Zr$_{2}$Mo$_{3}$Mn intermetallic [#166]; r²SCAN; average net Bader charge per Zr atom: 1.38 e; average net Bader charge per Mo atom: -0.80 e; average net Bader charge per Mn atom: -0.35 e
C$_{16}$H$_{19}$I$_{3}$N$_{2}$ [#12]; r²SCAN+rVV10; average net Bader charge per C atom: 0.14 e; average net Bader charge per H atom: 0.06 e; average net Bader charge per N atom: -1.29 e; average net Bader charge per I atom: -0.25 e
PdAu6In [Amm2]; r²SCAN; average net Bader charge per Pd atom: -0.06 e; average net Bader charge per Au atom: -0.14 e; average net Bader charge per In atom: 0.92 e
Cs2LiAlP2 [Ibam]; r²SCAN+rVV10; average net Bader charge per Cs atom: 0.69 e; average net Bader charge per Li atom: 0.87 e; average net Bader charge per Al atom: 2.11 e; average net Bader charge per P atom: -2.18 e
yttrium copper germanide (Y$_{8}$CuGe$_{5}$) [#82]; r²SCAN; average net Bader charge per Y atom: 1.58 e; average net Bader charge per Cu atom: -1.80 e; average net Bader charge per Ge atom: -2.17 e
magnesium indium iodide (MgIn$_{2}$I$_{6}$) [#146]; r²SCAN+rVV10; average net Bader charge per Mg atom: 1.68 e; average net Bader charge per In atom: 0.94 e; average net Bader charge per I atom: -0.59 e
rubidium lithium hafnium selenide (RbLiHfSe$_{3}$) [#63]; r²SCAN+rVV10; average net Bader charge per Rb atom: 0.81 e; average net Bader charge per Li atom: 0.86 e; average net Bader charge per Hf atom: 2.12 e; average net Bader charge per Se atom: -1.26 e
cesium rubidium aluminum antimonide (CsRb$_{2}$AlSb$_{2}$) [#72]; r²SCAN+rVV10; average net Bader charge per Cs atom: 0.66 e; average net Bader charge per Rb atom: 0.73 e; average net Bader charge per Al atom: 1.54 e; average net Bader charge per Sb atom: -1.83 e
yttrium iridium sulfide (Y$_{6}$IrS$_{5}$) [#12]; r²SCAN; average net Bader charge per Y atom: 1.77 e; average net Bader charge per Ir atom: -2.65 e; average net Bader charge per S atom: -1.60 e
strontium gold antimonide (Sr$_{6}$Au$_{5}$Sb) [#71]; r²SCAN; average net Bader charge per Sr atom: 1.37 e; average net Bader charge per Au atom: -1.31 e; average net Bader charge per Sb atom: -1.65 e
sodium lutetium fluoride (Na$_{2}$LuF$_{6}$) [#1]; r²SCAN; average net Bader charge per Na atom: 0.91 e; average net Bader charge per Lu atom: 2.37 e; average net Bader charge per F atom: -0.70 e
Sr4PdIn [C2/c]; r²SCAN; average net Bader charge per Sr atom: 1.13 e; average net Bader charge per Pd atom: -1.94 e; average net Bader charge per In atom: -2.59 e
calcium iridium indium nitride (Ca$_{2}$IrInN) [#123]; r²SCAN; average net Bader charge per Ca atom: 1.36 e; average net Bader charge per Ir atom: -0.48 e; average net Bader charge per In atom: -0.89 e; average net Bader charge per N atom: -1.36 e
V$_{2}$WCr$_{6}$ intermetallic [#148]; r²SCAN; average net Bader charge per V atom: 0.47 e; average net Bader charge per W atom: -0.88 e; average net Bader charge per Cr atom: -0.01 e
LaZrZn$_{2}$ intermetallic [#123]; r²SCAN; average net Bader charge per La atom: 1.03 e; average net Bader charge per Zr atom: 1.14 e; average net Bader charge per Zn atom: -1.08 e
Pt$_{2}$Cu$_{5}$ intermetallic [#12]; r²SCAN; average net Bader charge per Pt atom: -0.57 e; average net Bader charge per Cu atom: 0.23 e
Au4SnBi2Sb [I4/mmm]; r²SCAN+rVV10; average net Bader charge per Au atom: -0.64 e; average net Bader charge per Sn atom: 0.77 e; average net Bader charge per Bi atom: 0.64 e; average net Bader charge per Sb atom: 0.50 e
Na5CoO2Te [P4/mmm]; r²SCAN; average net Bader charge per Na atom: 0.84 e; average net Bader charge per Co atom: 0.22 e; average net Bader charge per O atom: -1.39 e; average net Bader charge per Te atom: -1.63 e
holmium zirconium sulfide (Ho$_{2}$ZrS$_{5}$) [#62]; r²SCAN; average net Bader charge per Ho atom: 1.97 e; average net Bader charge per Zr atom: 2.18 e; average net Bader charge per S atom: -1.23 e
RhOF [#59]; r²SCAN+rVV10; average net Bader charge per Rh atom: 1.48 e; average net Bader charge per O atom: -0.88 e; average net Bader charge per F atom: -0.60 e
copper chromium sulfide (CuCr$_{2}$S$_{4}$) [#62]; r²SCAN; average net Bader charge per Cu atom: 0.63 e; average net Bader charge per Cr atom: 1.41 e; average net Bader charge per S atom: -0.86 e
lithium thallium silver telluride (LiTl$_{2}$AgTe$_{2}$) [#72]; r²SCAN+rVV10; average net Bader charge per Li atom: 0.88 e; average net Bader charge per Tl atom: 0.43 e; average net Bader charge per Ag atom: 0.11 e; average net Bader charge per Te atom: -0.92 e
ScOF [Pnma]; r²SCAN; average net Bader charge per Sc atom: 2.15 e; average net Bader charge per O atom: -1.35 e; average net Bader charge per F atom: -0.81 e
Cm$_{4}$Po$_{3}$S$_{4}$ [#12]; r²SCAN+rVV10; average Bader charge of Cm: 1.76 e; average net Bader charge per Po atom: -0.72 e; average net Bader charge per S atom: -1.23 e
magnesium gold arsenide (Mg$_{6}$Au$_{5}$As) [#71]; r²SCAN; average net Bader charge per Mg atom: 1.62 e; average net Bader charge per Au atom: -1.62 e; average net Bader charge per As atom: -1.63 e
Y$_{2}$Co$_{15}$Ni$_{2}$ intermetallic [#166]; r²SCAN; average net Bader charge per Y atom: 1.71 e; average net Bader charge per Co atom: -0.20 e; average net Bader charge per Ni atom: -0.21 e
BiCuO2 [C2/m]; r²SCAN; average net Bader charge per Bi atom: 1.88 e; average net Bader charge per Cu atom: 0.59 e; average net Bader charge per O atom: -1.24 e
palladium phosphide (Pd$_{7}$P) [#41]; r²SCAN; average net Bader charge per Pd atom: -0.04 e; average net Bader charge per P atom: 0.26 e
Rh$_{2}$In$_{2}$Ga intermetallic [#127]; r²SCAN; average net Bader charge per Rh atom: -0.76 e; average net Bader charge per In atom: 0.56 e; average net Bader charge per Ga atom: 0.40 e
Sc6Mg2Fe [Amm2]; r²SCAN; average net Bader charge per Sc atom: 0.90 e; average net Bader charge per Mg atom: -1.23 e; average net Bader charge per Fe atom: -2.95 e
lead gallium oxide (PbGa$_{2}$O$_{4}$) [#40]; r²SCAN; average net Bader charge per Pb atom: 1.41 e; average net Bader charge per Ga atom: 1.93 e; average net Bader charge per O atom: -1.32 e
TiTaZn2 [P4/mmm]; r²SCAN; average net Bader charge per Ti atom: 1.03 e; average net Bader charge per Ta atom: 0.53 e; average net Bader charge per Zn atom: -0.78 e